bismuth telluride [C2/m] by r²SCAN -> electronic permittivity by r2SCAN 21.11 [observed: Bi2Te3 (R-3m): electronic permittivity = 50 (along c)]
CsCuS [Cmcm] by r²SCAN -> electronic permittivity by r2SCAN 4.02
Na$_{4}$O(O$_{2}$) [P2/m] by r²SCAN -> electronic permittivity by r2SCAN 2.62
strontium gallium iodide SrGaI$_{5}$ [I$\bar{4}$] by r²SCAN -> electronic permittivity by r2SCAN 3.56
TlVO$_{2}$(TeO$_{3}$) [Pna2$_{1}$] by r²SCAN -> electronic permittivity by r2SCAN 5.05
Zn$_{2}$NBr [Pna2$_{1}$] by r²SCAN -> electronic permittivity by r2SCAN 4.93
Cs$_{2}$GeSe$_{4}$ [C2/m] by r²SCAN -> electronic permittivity by r2SCAN 4.26
copper scandium sulfide CuScS$_{2}$ [Pnma] by r²SCAN -> electronic permittivity by r2SCAN 8.98
TlTi2(PO4)3 [R-3c] by r²SCAN -> electronic permittivity by r2SCAN 3.93
LiClF$_{2}$ [I$\bar{4}$2d] by r²SCAN -> electronic permittivity by r2SCAN 2.37
lead orthosilicate [R3] by r²SCAN -> electronic permittivity by r2SCAN 3.68
Li2CaSiO4 [I-42m] by r²SCAN -> electronic permittivity by r2SCAN 2.90
potassium cadmium phosphide KCd$_{4}$P$_{3}$ [R$\bar{3}$m] by r²SCAN -> electronic permittivity by r2SCAN 10.55
LiNbO3-type magnesium titanate [R3c] by r²SCAN -> electronic permittivity by r2SCAN 4.69
germanium diarsenide [Pnma] by r²SCAN -> electronic permittivity by r2SCAN 15.60
monoclinic Cu$_{2}$SiS$_{3}$ [Cc] by r²SCAN -> electronic permittivity by r2SCAN 7.92